First-principles data

NaCdGe (No. 14) by r²SCAN → density 4.92 g/cm³, decomposition energy ΔEd (compound minus competing phases) 14 meV atom⁻¹, cohesive energy 2.15 eV atom⁻¹, total density of states (TDOS) at EF 0.07 per eV per atom
Y4CuTe3 (No. 65) by r2SCAN+rVV10 → magnetic moment 0.1 μB/atom
CuCr2Te4 (Fd-3m) by r²SCAN → maximum local magnetic moment 3.10 μB, spontaneous magnetization 0.36 T, absolute spin polarisation at the Fermi level 37 %, energy of the lowest non-ferromagnetic order relative to the ferromagnetic state 30 meV per magnetic atom [measured: ordered moment = 3.1118 μB (spinel, for Cr, 4.2 K, B site), saturation moment per atom = 0.704 μB (spinel, 4 K)]
ZrFe3Si2 (C2/m) by r²SCAN → density 6.36 g/cm³, decomposition energy ΔEd (compound minus competing phases) 28 meV atom⁻¹, cohesive energy 5.29 eV atom⁻¹, total density of states (TDOS) at EF 0.40 per eV per atom
Be2GeSiP4 (No. 82) by G0W0 from r2SCAN (with r2SCAN's spin-orbit coupling added) → calculated minimum direct band gap (G0W0+SOC) 2.12 eV, calculated difference between the direct and fundamental band gaps (G0W0+SOC) 0.34 eV
tin(II) thiocyanate (Sn(SCN)2) (No. 2) by r2SCAN+rVV10 → compression modulus 16 GPa
Ba2P2TeO9 (No. 2) by HSE → calculated E_gap 5.2 eV
CaPd2As (No. 62) by GGA-PBEsol → magnetic moment 0.0 μB/atom